| Formula | Symmetry | System | Method | Remark | Result |
|---|---|---|---|---|---|
| α-cristobalite SiO2(101) slab bearing 4.9 single silanols (≡Si-OH) per square nanometer of surface | - | band of the Hf-N stretch of N bonded to two C and Hf (mixed with the skeletal bend at N bonded to two C and Hf; the lower in wavenumber of 2 such; one mode per cell) at the reacting site after the step O-H* + HfCp(NMe2)3 → O-Hf(C5H5)(NMe2)2* + HNMe2, supercell cross-section 1.6 nm² | DFT (PBEsol) | such values missed their lab check in r2SCAN+rVV10; the product may have lower forms | harmonic normal-mode frequency 462 cm^-1 |
| Zn,W co-doped antipolar orthorhombic Pbca ZrO2 with 3.12% Zn and 3.12% W on the cation sites | - | 0 GPa, Zr30ZnWO64 quasirandom supercell, single configuration | DFT (r2SCAN) | not checked against measurements | smallest of the three pseudocubic lattice parameters 5.037 Å; median of the three pseudocubic lattice parameters 5.092 Å; longest pseudocubic lattice constant 5.257 Å |
| rutile stannic oxide | - | magnesium-for-tin substitution, net magnetization 2 μB (q = 0), 1 μB (q = -1) | hybrid DFT (HSE06) | such values missed their lab check | relaxation energy in charge state 0, from the equilibrium geometry of charge state -1 0.91 eV; S (q = 0, from the q = -1 geometry) 27; effective phonon energy at charge 0, 0/-1 configuration coordinate 27 meV; relaxation energy in charge state -1, from the equilibrium geometry of charge state 0 1.27 eV; S (q = -1, from the q = 0 geometry) 34; effective phonon energy at charge -1, 0/-1 configuration coordinate 32 meV |
| ordered In0.25Al0.75P | P-43m | platinum-for-aluminum substitution, ordered alloy | G₀W₀@r2SCAN + r2SCAN relaxation energies | spin-orbit coupling matters here, and is left out; less sure for a partly filled d or f shell; a charge may not be stable; the host's gap may be too narrow; a doubtful quasiparticle; not converged with the cell's size; not checked against measurements | (2+/+) double donor level above the valence band 0.14 eV |
| Mo | Im-3m | ordered alloy with Se on 1 of 16 Mo sites, neutral Mo15Se cell of symmetry Pm-3m, in tension along [100], other stresses relaxed | DFT (r2SCAN) | - | ε_trans (⊥ load, ⊥ [010]) at ε_axial = +1% -0.3 %; ε_trans (⊥ load, ⊥ [010]) at ε_axial = +2.5% -0.7 %; ε_trans (⊥ load, ⊥ [010]) at ε_axial = +5% -1.5 %; ε_trans (⊥ load, ⊥ [010]) at ε_axial = +7.5% -2.1 %; ε_trans (⊥ load, ⊥ [010]) at ε_axial = +10% -2.9 %; ε_trans (⊥ load, ⊥ [010]) at ε_axial = +12.5% -3.7 % |
| near-interface Si dangling bond (back-bonds to 2 Si, 1 O) with its Si replaced by As, Al2O3 on Si(001) | - | 0.6 Å inside the Si from interface 2, where its bottom (001) surface meets Al2O3 | DFT (r2SCAN) | one site in one model; the same calculation in HSE06 missed its lab check | thermodynamic charge-state transition energy (-1/-2) from the top of the silicon valence band 0.72 eV |
| sapphire (aluminium oxide) | - | zirconium-for-aluminum substitution complexed with a zirconium-for-aluminum substitution, charge +1, spin 1/2, about D3 symmetry, nucleus: O with 4 Al at 1.84 to 1.97 Å, 4.32 Å from the atom with the most spin, mean of 6 alike | PBEsol on HSE06 geometries | - | a_iso(¹⁷O) -1.04 MHz; anisotropic ¹⁷O hyperfine coupling constant b (A∥ = a + 2b) -0.20 MHz; e²qQ/h for ¹⁷O 2.05 MHz; ∫(ρ↑ − ρ↓) dV over the atom's Voronoi cell 0.001 electrons |
| InGaZnO4 glass | - | reaction In-O + H2 → In-H + H-O of one molecule with one In-O bond, at one 2.09 Å bond picked for a low transition state, with the attacked In bonded to 5 O, and the leaving O to 1 Zn and 2 In at angles of 93° and 132° to the bond, with the molecule beside it, before it reacts | r2SCAN+rVV10 | a learned potential made the glass; other bonds change too | distance between the attacked In and the leaving O 3.64 Å; interatomic distance from the attacked In center to the attacking H of the reacting molecule 2.49 Å; distance of the transferred hydrogen from the incoming molecule's attacking hydrogen 0.76 Å; distance between the leaving-group oxygen and the transferring hydrogen 2.29 Å |
| Si (elemental silicon) | Fd-3m | cleavage along a (111) plane decorated with Ni interstitials, Ni coverage 1.95 atoms nm⁻² or 1 per 4 primitive 1×1 cells, no net cell charge, cleavage through a 2.36 Å interlayer gap, Ni on the relaxed free surface after separation | DFT (r2SCAN) | - | q_Bader(Ni) -0.39 e; minimum Ni-Si distance 2.243 Å; z(Ni) − z(topmost host atom) -2.30 Å |
| O vacancy near the interface of HfO2/SiO2 on Si(001) (model 2) | - | 3.1 Å into the amorphous HfO2 from interface 3, the second interface of SiO2 with HfO2, at a site bonded to 3 Hf, Fermi level at the VBM of Si, against O2 molecules | HISS | one site in one model; a nearby site is lower; a lower state of another sort isn't counted; includes a wider rearrangement of the stack; not converged with the cell's size; a lower structure may be missing; not checked against measurements | E^f (q = +2) 4.31 eV |
| single silver adatom at an A-type step, with its square microfacet, on Hf(0001) | - | - | transition-state theory on RPBE with PBEsol's prefactor | the same calculation in r2SCAN+rVV10 missed its lab check on barriers; the slab's magnetism may be an artefact | terrace hopping rate per path at 25 °C 9.7e+09 s⁻¹; terrace hopping rate per path at 100 °C 2.6e+10 s⁻¹ |
| (100) surface of Si0.5Ge0.5 with each dimer capped by OH at silicon and H at germanium, the groups alternating sides along the row | - | surface Si atom (bonded to Si and 2 Ge, and to O of the adsorbate; 1.5 Å below the adsorbate-free surface's top heavy atom) beside reacted AlMe2(OiPr) (turned into C5H14AlO2 (with OH from the slab, on Si)), coverage = 0.82/nm2 | HSE06 ΔSCF on r2SCAN+rVV10 geometries | its lab check passed, but had no case like this; one random arrangement of the alloy; other products may be lower | EB(Si 2p3/2) (adsorbate-free surface E_vac = 0, calibrated to one experimental line) 104.93 eV; Si 2p3/2 relative binding energy (substrate line set to zero) 1.19 eV |
| migration of O along a Σ3 [1-10](112) symmetric tilt grain boundary in fcc-Ir | - | - | DFT (PBEsol) | the same calculation in r2SCAN missed its lab check | excess energy of O on a substitutional site over the most favorable O configuration there 0.21 eV; interstitial oxygen energy relative to the most stable oxygen state there 0.00 eV |
| *CH3CH(CH3)OH → *CH3CH(CH3)O + *H on the Si/Ti-terminated Ti5Si3(0001) facet | - | - | RPBE//rev-vdW-DF2 | the program warned about an electronic state; the saddle is mainly another motion than the bond's breaking | reaction barrier measured from the adsorbed reactant 0.47 eV; saddle-point energy with respect to the gaseous reactant -0.03 eV |
| H interstitial near the interfaces of Hf0.5Zr0.5O2 on SiO2 on Si(001) | - | 0.7 Å into the amorphous SiO2 film, measured from interface 1 (top (001) surface of Si in contact with SiO2), bonds to Si: 2 at charge +1, 1 at charge -1 | hybrid DFT (HSE06) | one site in one model; a metastable level; its rebonding leaves an atom further out short of a bond; not converged with the cell's size; its depth differs with its charge; this method missed its lab check | thermodynamic charge-state transition energy (0/-1) from the top of the silicon valence band 0.69 eV; Ec − E(0/-1), Si 0.43 eV; thermodynamic transition level ε(0/-1) relative to the valence band maximum of amorphous SiO2 4.61 eV; energy from the 0/-1 transition level up to the amorphous SiO2 CBM 2.87 eV; thermodynamic transition level ε(0/-1) relative to the valence band maximum of amorphous Hf0.5Zr0.5O2 3.80 eV; energy from the 0/-1 transition level up to the amorphous Hf0.5Zr0.5O2 CBM 1.51 eV |
| insertion reaction RuCl4 + SiH2 → Ru(SiH2Cl)Cl3 in the gas phase | - | - | PW6B95-D3(BJ) on a saddle from the learned potential OrbMol-v2 | not checked against measurements; DFT didn't confirm this saddle; a ground state's spin is unsure | transition-state energy without ZPE or thermal corrections vs. the free reactants (singlet route, step 1 of 2) -42.9 kJ mol⁻¹; transition-state energy without ZPE or thermal corrections vs. the free reactants (singlet route, step 2 of 2) -318.3 kJ mol⁻¹ |
| amorphous In-Ga-Zn oxide (In:Ga:Zn = 4:1:1) | - | O atom (of a hydroxyl; neighbours Zn at 2.12 Å (which has 5 O), In at 2.18 Å (5 O), In at 2.34 Å (6 O); H at 0.987 Å; 0.99 Å from the defect) at interstitial H (charge +1; as a hydroxyl; nearest metals In at 2.5 Å, Zn at 2.5 Å, In at 2.6 Å, In at 2.8 Å and In at 3.0 Å) | r2SCAN ΔSCF | a learned potential made the glass; without the cell's charged background, about 0.2 eV higher per unit of positive charge | ΔBE(O 1s) relative to the O mean in the defect-free film 1.92 eV |
| rutile titania | P4_2/mnm | technetium-for-titanium substitution, charge 0, spin 3/2, about D2h symmetry, nucleus: O with 2 Ti at 1.95 Å and 1 Tc at 2.00 Å, 2.0 Å from the atom with the most spin, mean of 2 alike | hybrid DFT (HSE06) | - | a_iso(¹⁷O) 1.94 MHz; anisotropic ¹⁷O hyperfine coupling constant b (A∥ = a + 2b) 1.54 MHz; e²qQ/h for ¹⁷O -2.94 MHz; asymmetry parameter η 0.67; ∫(ρ↑ − ρ↓) dV over the atom's Voronoi cell 0.064 electrons; spin-up minus spin-down s occupation in the atom's PAW sphere -0.001 electrons |
| dangling bond on a Si atom back-bonded to three Si, near the interface between SiO2 and Si-strained Si0.75Ge0.25(001) | - | 0.8 Å into the Si0.75Ge0.25 from interface 2, total charge 0, reaction: Si• + H2 → Si-H + H | LC-ωPBE | one path at one site in one model; an end point may not be fully relaxed; the same calculation in HSE06 missed its lab check | total-energy change from separated reactants to separated products 1.03 eV |
| ordered Hf0.5Zr0.5O2 | Pc | gold-for-hafnium substitution, net magnetization 1 μB (q = 0), 0 μB (q = -1) | DD-r2SCAN | the host also self-traps holes; such values missed their lab check | PL FWHM (0 K, hole capture, initial charge -1) 0.47 eV |
| adsorbate-free β-phase Mo2N(001) | - | ordered monolayer of the carboxylic acid C5H10O2 (R-COOH → RCOO* + ½ H2, R = butyl), 1-molecule cell, 5.54 molecules/nm² | r2SCAN+rVV10 on rev-vdW-DF2 geometries | not checked against measurements; r2SCAN+rVV10's magnetism here may be an artefact | work function of the unfunctionalized surface 3.81 eV |
| SiH3SiHSiH3(ads) → SiH3SiH(ads) + SiH3(ads) on HfSi(210) (Si termination, cell axes b < c < a) | - | - | r2SCAN+rVV10//rev-vdW-DF2 | the same calculation in rev-vdW-DF2 missed its lab check | reaction barrier measured from the adsorbed reactant 0.55 eV |
| ordered Ga0.25Al0.75P | P-43m | selenium-for-phosphorus substitution, ordered alloy | DD-RSH-CAM + a hydrogenic model with r2SCAN's band mass | this method missed its lab check | (+/0) donor level above the valence band 2.31 eV; (+/0) donor level below the conduction band 0.15 eV |
| F diffusion into the Si-terminated IrSi(011) surface | - | b < a < c setting, 1.3 F/nm², from the most stable surface site to the most stable site within 2.15 Å of the surface | RPBE + harmonic transition-state theory on rescaled rev-vdW-DF2 geometries and vibrations | not checked against measurements; the saddle leads to a state with a displaced host atom | lg(k/s⁻¹) at 200 °C -49.3; lg(k/s⁻¹) at 300 °C -38.6; lg(k/s⁻¹) at 400 °C -31.0 |